DFT results

Compound	Symmetry	Case	Method	Remark	Result
monoclinic TiVGeSi3	C2, No. 5	-	MS2	doubtful: it includes the strain energy of another functional's geometry	ΔHf -0.36 eV atom⁻¹
orthorhombic PdAgO2	Pmmm, No. 47	-2% biaxial strain in the (001) plane	HSE06	without LO-TO splitting	highest phonon wavenumber at q = 0 (without LO–TO splitting) 560 cm⁻¹
hexagonal Zr3IrCu2Zn3	P-62m, No. 189	-	MACE-MPA-0 (machine-learned potential)	-	bulk modulus B0 114 GPa
tetragonal GaScIn2N4	I4/mmm, No. 139	at 8 GPa	HSE06	-	calculated Eg^dir 2.965 eV
rhombohedral ZnSe	R3m, No. 160	-	PBEsol	-	softest optical mode frequency at q = 0 (negative if unstable) 36.64 cm⁻¹
InAu2AsS4	P1	-	HSE06	-	calculated Eg^dir 2.093 eV
tetragonal CoPt4	I4/m, No. 87	-	r²SCAN	-	mean atomic volume 14.7 A^3/atom
tetragonal TaPd	P4/nmm, No. 129	-3% biaxial strain in the (001) plane	HISS	without LO-TO splitting	highest phonon wavenumber at q = 0 (without LO–TO splitting) 226 cm⁻¹
trigonal HfSn2O6	P-31m, No. 162	-	r²SCAN	-	mean atomic volume 12.1 A^3/atom
LiGaO2	I-42d	-	PBEsol	-	ΔHf -2.06 eV atom⁻¹
NiCuAl2	P-6m2	-	PBEsol	without LO-TO splitting	highest phonon wavenumber at q = 0 (without LO–TO splitting) 349 cm⁻¹
tetragonal BaLa3Zn2	P4mm, No. 99	-	PET-OMat-S (machine-learned potential)	-	softest optical mode frequency at q = 0 (negative if unstable) 36.63 cm⁻¹
monoclinic PbCd2SeTe2	Cm, No. 8	-0.75% uniaxial strain along [010]	LDA	-	calculated E_gap 1.09 eV
tetragonal Zr2AgAl	P4/mmm, No. 123	+1.5% uniaxial strain along [110]	EAM (force field)	-	mean atomic volume 20.6 A^3/atom
rhombohedral Sr3CdIn6O12Te	R3m, No. 160	-	PBEsol	-	isotropic shear modulus μ (Hill approximation) 8.32 GPa; modulus of elasticity (Hill average) 23.53 GPa; Γ-point frequency of the computational cell's topmost phonon branch 652.0 cm⁻¹; enthalpy of mixing ΔH_mix from the I-43m end members Sr4In6O12Te and Cd4In6O12Te -3.425 meV atom⁻¹; Hill-averaged Poisson ratio 0.414; longitudinal wave speed cL in a polycrystal 3.529 km/s
hexagonal Na2Be2PAs	P-6m2, No. 187	-	PBEsol	without LO-TO splitting	highest phonon wavenumber at q = 0 (without LO–TO splitting) 627 cm⁻¹